compound & case & theory & remark & upper bound on log10 k$_{HPL}$ at 100 °C (k in cm³/molecule/s) & upper bound on log10 k$_{HPL}$ at 200 °C (k in cm³/molecule/s) & upper bound on log10 k$_{HPL}$ at 300 °C (k in cm³/molecule/s) & upper bound on log10 k$_{HPL}$ at 400 °C (k in cm³/molecule/s) \\
\hline
protonolysis reaction TiHF$_{3}$(g) + H$_{2}$(g) → TiH$_{2}$F$_{2}$(g) + HF(g) & - & collision-limit rate theory on ωB97M-V//ωB97X-D3(BJ) & this method missed its lab check on rates; no saddle was found, and the real rate may be far lower & -36.1 & -30.1 & -26.2 & -23.5 \\
gas-phase ligand exchange Cu(iPr-amd) + Al(N(CH3)2)3 → Cu(N(CH3)2) + Al(N(CH3)2)2(iPr-amd) & iPr-amd: N,N'-diisopropylacetamidinate & collision theory for hard spheres 5 Å across & not checked against measurements; no saddle was found, and the real rate may be far lower; one step's saddle wasn't found in DFT; the pair may be trapped as a complex & -9.6 & -9.6 & -9.5 & -9.5 \\